1. Ni2Al in Cmc21, at 2.5 GPa: r²SCAN+rVV10 DOS within ~0.2 eV of E$_F$ 0.704 states/eV per atom